DFT results

formula & theory & remark & Schottky barrier height for electrons [eV] & Schottky barrier height for holes [eV] \\
\hline
Fm-3m YSe(100) on P-3m1 Ho2O2Se(01-11) & r2SCAN+rVV10 with HSE06 band edges & this method failed a lab check: a barrier's change between two metals on one substrate; 4f levels left out & 0.44 & 2.53 \\